DFT results

* bare Mo(110), surface Mo atom (bonded to H and 10 Mo; level with the adsorbate-free surface's top heavy atom; one of 2 alike) beside reacted MeOH (split into CH3O (on Mo) and H (on Mo)), coverage 0.89 per nm²: r2SCAN ΔSCF on r2SCAN+rVV10 geometries (remark: other products may be lower) Mo 3d5/2 core-level binding energy relative to EF (calibrated against one experimental peak) 227.65 eV, ΔBE(Mo 3d5/2) vs. the substrate peak -0.24 eV, Mo 3d5/2 CLS in the initial-state approximation, relative to the substrate peak -0.09 eV, final-state relaxation term in BE(Mo 3d5/2) − BE(substrate Mo 3d5/2) -0.15 eV